DFT results

r²SCAN+rVV10 run on AuCl₆InRb [C2, No. 5] finished: net magnetization = 0.0 μ_B/atom
r²SCAN+U run on SrAlPuO6 [P-31c] finished: net magnetization = 0.1 μ_B/atom
r2SCAN meta-GGA run on C₂MnY [Cmcm, No. 63] finished: net magnetization = 0.5 μ_B/atom
r2SCAN meta-GGA run on CoTe₂Ti₆ [P6̄2m, No. 189] finished: net magnetization = 0.0 μ_B/atom
r²SCAN+U run on O₇Ti₂V₂ [C2/m, No. 12] finished: net magnetization = 0.0 μ_B/atom
r2SCAN meta-GGA run on InMg₂Ru₂ [Cmmm, No. 65] finished: net magnetization = 0.0 μ_B/atom
r²SCAN+rVV10 run on AgBr₈CeNa₂ [P1̄, No. 2] finished: net magnetization = 0.0 μ_B/atom
r2SCAN meta-GGA run on As₂CoNi₃ [Ibam, No. 72] finished: net magnetization = 0.0 μ_B/atom
r2SCAN meta-GGA run on Cu₂MnS₄Si [I4̄2m, No. 121] finished: net magnetization = 0.0 μ_B/atom
r²SCAN+rVV10 run on C14H14CuN2O6 [P-1] finished: net magnetization = 0.0 μ_B/atom
r²SCAN+rVV10 run on CePd₂Sb₂Sr [P3̄m1, No. 164] finished: net magnetization = 0.1 μ_B/atom
r2SCAN meta-GGA run on AlBa₂Mg [Cmcm, No. 63] finished: net magnetization = 0.1 μ_B/atom
r2SCAN meta-GGA run on MgP₄V₆ [P6̄m2, No. 187] finished: net magnetization = 0.1 μ_B/atom
r2SCAN meta-GGA run on K2CrVN4 [I-4] finished: net magnetization = 0.1 μ_B/atom
r²SCAN+U run on BiK₃Ni₂O₆ [C2/m, No. 12] finished: net magnetization = 0.0 μ_B/atom
r²SCAN+U run on RbFe(SO4)2 [P-3] finished: net magnetization = 0.0 μ_B/atom
r2SCAN meta-GGA run on Ni15CuSn4 [P4/mmm] finished: net magnetization = 0.2 μ_B/atom
r2SCAN meta-GGA run on Cr₄GaMo [F4̄3m, No. 216] finished: net magnetization = 0.0 μ_B/atom
r2SCAN meta-GGA run on Fe₂Ni₈Si [C2/m, No. 12] finished: net magnetization = 0.9 μ_B/atom
r²SCAN+rVV10 run on Gd₅Sb₃ [P6₃/mcm, No. 193] finished: net magnetization = 4.8 μ_B/atom
r2SCAN meta-GGA run on La3CoIn [R-3c] finished: net magnetization = 0.0 μ_B/atom
r2SCAN meta-GGA run on Ga₂MnPd₈ [C2/m, No. 12] finished: net magnetization = 0.0 μ_B/atom
r2SCAN meta-GGA run on CaCuF₆Sr [P3̄1c, No. 163] finished: net magnetization = 0.1 μ_B/atom
r2SCAN meta-GGA run on FeSb₂Zn [P3̄m1, No. 164] finished: net magnetization = 0.0 μ_B/atom